Calculated properties

At the r²SCAN+rVV10//rev-vdW-DF2 level, CH3NCH adsorbed on Si/Ti-terminated Ti5Si3(0001) (remark: the same calculation in rev-vdW-DF2 missed its lab check; run without spin, with rev-vdW-DF2's change with spin added; the program warned about an electronic state) shows a formation energy (gas-phase references: CH4, NH3, H2) of 0.26 eV. According to CCSD(T)//ωB97X-D3(BJ), the gas-phase dissociative ionization e⁻ + BMe3(NCMe) → BMe3⁺ + MeCN + 2 e⁻ (NCMe: acetonitrile) (remark: not checked against measurements) has a 0 K thermochemical threshold energy of 10.11 eV. At the r²SCAN+rVV10 on rev-vdW-DF2 geometries level, an ordered monolayer of the thiol C6H6S (R-SH → RS* + ½ H2, R = phenyl) on unmodified tungsten (110) (grafting density 4.72 molecules/nm², 2 per simulation cell) (remark: not checked against measurements) shows a per-molecule reaction energy ΔEr (from the uncoated surface and gaseous reactant, ΔEr < 0 favorable) of -2.89 eV and a work function Φ of the uncoated substrate of 5.02 eV. At the HSE06 level, Ge_In defect near the interface between amorphous HfO2 and the amorphous In2O3 beneath it (d_int = 3.1 Å (in a-In2O3, from interface #1)) (remark: one site in one model; one charge is only metastable; the glass itself may hold the carrier; includes a wider rearrangement of the stack; this method missed its lab check) shows a thermodynamic transition level ε(+3/+2) relative to the valence band maximum of amorphous In2O3 of 2.06 eV. At the transition-state theory on ωB97M-V//PBE0-D3(BJ) level, the gas-phase reaction TaCl4(NiPr2) → TaCl4(NHiPr) + propene (remark: not checked against measurements) shows a log10 k_uni (s⁻¹) in the high-pressure limit at 200 °C of -7.3, a log10 k_uni (s⁻¹) in the high-pressure limit at 300 °C of -3.5 and a log10 k_uni (s⁻¹) in the high-pressure limit at 400 °C of -0.9. According to ωB97M-V/SMD//B3LYP-D4, the aqueous cleavage of the Si-O bond of Si(C2H5)(OH)2-OSiH3 (a cluster model of a low-k film or a silane's monolayer) by HF with H3O⁺ (3 more waters included explicitly, 1 mol dm⁻³ etchant with its components already associated, proceeds associatively) (remark: this method missed its lab check) has a gas-phase electronic energy term in the Gibbs free energy barrier ΔG‡ at 25 °C of -58.8 kJ mol⁻¹, a continuum solvation contribution to the Gibbs energy of activation at 25 °C of 56.8 kJ mol⁻¹, a ZPE part of the Gibbs barrier (25 °C) of 7.6 kJ mol⁻¹, a thermal enthalpy contribution to ΔG‡ at 25 °C of -1.5 kJ mol⁻¹ and an entropic contribution (−TΔS‡) to the Gibbs free energy of activation at 25 °C of 59.2 kJ mol⁻¹. According to r²SCAN+rVV10, individual Bi atom on a free-standing 1H-WSe2 membrane with a single-atom W vacancy (at its adsorption site for approach from above, sheet supercell of 80 atoms) has a HOMO level, with the atom-side vacuum level as zero of -4.62 eV and a lowest unoccupied level relative to vacuum on the atom side of -4.12 eV. At the HSE06 level, Sc on Si's site in Si2ON2 (space group Cmc21) (remark: a lower state may be missing; a further charge may be stable; not checked against measurements) shows a maximum stable charge state of 1 e and a lowest stable charge state of -3 e. According to r²SCAN-D4/SMD//B3LYP-D4 with 12 explicit outer waters, the aqueous equilibrium [Zn(H2O)6]²⁺ + CH2N5⁻ ⇌ [Zn(CH2N5)(H2O)5]⁺ + H2O (ligand, in any protonation state: 5-aminotetrazolate) (remark: the same calculation in ωB97M-V/SMD missed its lab check; the method's mean absolute error on like measurements is 1.9 log units) has a decadic logarithm of the complexation constant at 25 °C of 1.4. At the RPBE-D3//r²SCAN+rVV10 level, bis(N,N'-diisopropylacetamidinato)nickel adsorbed on hydroxylated α-Al2O3(0001), with 15.3 bridging OH per nm² (adsorbed as the whole molecule, 0.73 per square nanometre) (remark: not checked against measurements) shows an E_ads (negative for stable adsorption) of -1.36 eV. According to r²SCAN + a wind-force scattering model, the jump of one host Mo atom into a neighboring Mo vacancy in MoSi2 (space group I4/mmm) (3.2 Å jump with fractional vector 0, -1, 0) (remark: this method missed its lab check; the scattering model may not suit this case; may be far off, as the crystal has few carriers; its sign is often wrong in transition metals) has a wind effective charge–resistivity product K for current along the hop direction (negative if the atom is pushed with the electrons) of -2575 μΩ cm. According to ωB97M-V//ωB97X-D3(BJ), formation of the GaBr3⁻ product ion from gas-phase GaBr3(CO)⁻ by CO loss (remark: not checked against measurements) has a dissociation energy (T = 0 K) of 0.09 eV. At the HISS level, an O vacancy near the interface of amorphous Al2O3 on amorphous SiO2 (5.9 Å into the amorphous SiO2 from interface 1, at a site bonded to 2 Si) (remark: one site in one model; shallow levels aren't counted) shows a stable charge state at the a-Al2O3 VBM of 2 e and a stable defect charge for the Fermi level at the bottom of the conduction band of amorphous Al2O3 of -1 e. According to rev-vdW-DF2, an ordered monolayer of the sulfonic acid C18H38O3S (R-SO3H → RSO3* + H*, R = octadecyl, H* on a surface anion) on clean TiO2 anatase (101) (grafting density 3.45 molecules/nm², 2 per simulation cell) (remark: this kind of calculation missed its lab check) has a monolayer thickness (top atom of the uncoated surface to top atom of the molecules, excluding H) of 16.6 angstrom. At the HSE06 (partly with r²SCAN force constants) + T-matrix and Boltzmann transport level, interstitial Fe in beta-Ga2O3 (space group C2/m) (charge +1, 3 unpaired electrons, no free-carrier scattering, 1e20 defects/cm³, averaged over directions) (remark: the same calculation in r2SCAN missed its lab check on dopants that give free carriers; the defect's scattering is probably a little low; leaves out scattering by the defect's spin or reorientation; rough, as an atom is too loosely held to be harmonic) shows a thermal conductivity (lattice part, 200 K) of 18.3 W/(m K), a thermal conductivity (lattice part, 400 K) of 9.50 W/(m K) and a thermal conductivity (lattice part, 600 K) of 6.58 W/(m K). According to r2SCAN, a Ga atom (bonded to 4 O; 2.96 Å from the defect) at interstitial H (charge -1; as H on metal; nearest metals Zn at 1.5 Å, Ga at 2.5 Å, Ga at 2.7 Å, In at 2.9 Å and Ga at 3.0 Å) in amorphous InGaZnO4 (cooled at 3 K/ps) (remark: such values missed their lab check; a learned potential made the glass; usually not the lowest form at this charge; includes a lasting rearrangement of the glass) has a C_Q(⁷¹Ga) of -13.0 MHz and an asymmetry parameter η of the electric field gradient tensor of 0.35. At the one-shot HSE06 on r²SCAN+rVV10 orbitals and geometries level, a freestanding ZrO2 membrane with (100) faces and 6 cation layers, derived from the antipolar orthorhombic Pbca polymorph (indexing cell 10.1 Å × 5.3 Å × 5.1 Å, H2O uptake of 3 per 27 Å² per side) (remark: not checked against measurements) shows an excess energy over the bulk monoclinic (P21/c) polymorph and free H2O molecules at 0 K of -31.1 meV per cation and a relative energy of the parent bulk polymorph, referenced to bulk monoclinic P21/c of 54.5 meV per cation. At the rev-vdW-DF2 level, Ir ad-cluster of 2 atoms on Si(111) with full H termination, one H to each top Si atom (energetically lowest form found, including reactive binding to the surface) (remark: the same calculation in r2SCAN+rVV10 missed its lab check; it reacts with the surface, and a lower structure may well be missing) shows an energy released per atom when isolated adatoms aggregate into the cluster (positive if exothermic) of 0.65 eV, a per-atom energy with the bulk metal as zero of 1.71 eV and an average energy per atom needed to remove all atoms of the cluster from the surface to vacuum as free atoms of 6.00 eV. At the CCSD(T)//ωB97X-D3(BJ) level, gaseous AlH(OMe) (name: hydrido(methoxo)aluminium) (remark: not checked against measurements) shows a VIE of 7.67 eV, an AIE of 6.80 eV, a vertical first electron affinity of 0.82 eV, an adiabatic electron affinity of 1.18 eV and a vertical detachment energy of the anion of 1.50 eV. According to r2SCAN, As incorporated on the O sublattice (AsO) in o-HfO2 (space group Pca21, #29) (site 4a, local environment Hf: 3, O: 1, mean bond length at the site 2.21 Å) has a distance between As and its nearest neighbor O in the +5 charge state of 1.79 angstrom, a distance of the As atom from the lattice site, charge +5 of 1.31 angstrom, a distance between As and its nearest neighbor O in the +3 charge state of 1.83 angstrom, a distance of the As atom from the lattice site, charge +3 of 0.98 angstrom, a distance between As and its nearest neighbor O in the +1 charge state of 2.02 angstrom and a distance of the As atom from the lattice site, charge +1 of 0.17 angstrom. According to ωB97M-V/SMD//B3LYP-D4 with no outer waters, the aqueous conversion of [NbO(C3H2O4)(OH)(H2O)2] (distorted octahedral, singlet, ligand bound by 2 carboxyl O) to [NbO(C3H3O4)(OH)2(H2O)2] (octahedral, singlet, ligand bound by 1 carboxyl O, protonated at carboxyl O) (balanced by liquid water; ligand, in any protonation state: malonate) (remark: not checked against measurements) has a standard Gibbs free energy change at 25 °C of 1.0 kJ mol⁻¹. At the HSE06-D3(BJ)//r²SCAN+rVV10 level, the reaction N-[C2H6ClSi]* + Hf(NMe2)4 → N-Hf(NMe2)3* + [C2H6ClSi]NMe2 (Hf(NMe2)4 = tetrakis(dimethylamido)hafnium) at a full inhibitor layer of dichlorodimethylsilane (bound by SiMe2Cl2 + H* → SiC2H6Cl* + HCl; 2.6 per nm²) on amorphous Si3N4 with 4.3 NH2 and 4.3 NH per nm² (1.16 nm² cell) (remark: not checked against measurements; from a constrained structure, not a true saddle; its edge-sharing tetrahedra may be unusually reactive; one patch of a glass that a learned potential made; the slab has a lower form) shows a transition-state energy relative to the separated reactants of 4.10 eV and an activation barrier from the adsorbed state of 4.93 eV. According to r2SCAN, an O vacancy holding one H in amorphous In-Ga oxide (In:Ga = 1:5) (Ga–H–Ga bridge in charge state +1, bonds of 1.64 and 1.79 Å, min. H···O separation 2.49 Å) (remark: a learned potential made the glass; this method's wavenumbers just missed their lab check) has a highest harmonic vibrational frequency of H of 1738 cm-1 and a H Bader charge of -0.44 e. According to r²SCAN+rVV10, the reaction Hf(NMe2)4 → C8H23HfN4* + H* (by C-H scission; Hf(NMe2)4 = tetrakis(dimethylamido)hafnium) at a full inhibitor layer of aniline (bound by aniline → C6H6N* + ½ H2; 4.3 per nm²) on clean NiAl(110) (0.92 nm² supercell) (remark: an unconfirmed saddle; the inhibitors move aside, over an unknown barrier) has a reacting C···H separation at the transition state of 1.56 angstrom, a reacting H···Al separation at the transition state of 2.53 angstrom and a reacting C···Al separation at the transition state of 3.94 angstrom.